Calculated properties

Task: estimate the SG4 result for TlRbSiSe$_{3}$ (P1, no. 1) (remark: doubtful: it includes the strain energy of another functional's geometry).
Answer: energy of mixing from Tl2SiSe3 and Rb2SiSe3 in the P-1 structure -2.025 meV/atom